When a (01-1)-oriented surface of Sn2H3CPO3Cl2 [P-1, no. 2] (outermost layer H (out of SnH), subsurface HC (out of HCOCl), Sn, H, O, half a layer of P2O2, OCl (out of HCOCl), Cl, Sn (out of SnH) and SnH, from the bulk band edges) is calculated with HSE06, the electron affinity (EA) is 1.6 eV.